LaY2Si6 (R-3m) | DFT (LDA) | volume per atom: 19.0 Å³ per atom
Ge3Ga3Sb3SeS2 (P31m), +2% uniaxial strain along [11-20] | HSE06+D3(BJ) | calculated VBM–CBM gap: 0.66 eV